Computed values

(0 0 1)-oriented tetragonal ScTaGe surface in I4/mmm by DFT (r2SCAN) -> work function 2.89 eV
(1 1 0)-oriented tetragonal Th3C4As surface in I-42m by r2SCAN+rVV10 -> work function 2.62 eV
(3 3 1)-oriented cubic ZrCu2Zn surface in Fm-3m by DFT (r2SCAN) -> work function 4.31 eV
(10-12)-oriented hexagonal Ti3WC4 surface in P63/mmc by DFT (PBEsol) -> work function 4.00 eV
Cu3PTe4 in I-42m, (001) surface by r2SCAN+rVV10 -> work function 4.73 eV
(0 0 1)-oriented tetragonal LuB2C2 surface in P4/mbm by DFT (r2SCAN) -> work function 3.64 eV
(3 1 2)-oriented tetragonal Ho2Pt surface in I4/mcm by DFT (r2SCAN) -> work function 2.88 eV
(0 0 1)-oriented tetragonal ordered ScAs0.5P0.5 surface in P4/nmm by DFT (r2SCAN) -> work function 4.46 eV
(0 0 1)-oriented tetragonal Li2NbNi5Sb2 surface in I4/mmm, NSP calculation by DFT (r2SCAN) -> work function 3.43 eV
(1 1 0)-oriented tetragonal Pd4Pt4Bi surface in I4/mmm by DFT (r2SCAN) -> work function 4.51 eV
V4Mo3Tc in I4/mmm, (114) surface by DFT (r2SCAN) -> work function 4.63 eV
(10-10)-oriented hexagonal Ta2SiC surface in P63/mmc by DFT (r2SCAN) -> work function 4.03 eV